Simulation summary

Formula; Case; Theory; Remark; Initial-state In 1s binding-energy shift (relative to its element's mean in the defect-free film) [eV]; Initial-state In 1s binding-energy shift (relative to the same atom without the defect) [eV]
amorphous InGaZnO4; "In atom (with a share of the trapped electrons; neighbours O at 2.13, 2.21, 2.32 and 2.35 Å; nearest metal Zn at 2.89 Å; 3.44 Å from the defect) at an O vacancy holding one H (charge -1; as H on metal; the missing O was bonded to 1 In, 1 Ga and 2 Zn; nearest metals Ga at 1.7 Å, Zn at 2.0 Å, Zn at 2.4 Å, In at 3.1 Å and Ga at 3.2 Å)"; r2SCAN meta-GGA; "not checked against measurements; a learned potential made the glass; it may ionize in a larger cell; metals trap two of the electrons, and in HSE06 such forms are almost never as stable as charge +1; without the cell's charged background, about 0.2 eV higher per unit of positive charge; with the core hole its sign may differ"; 0.02; -0.01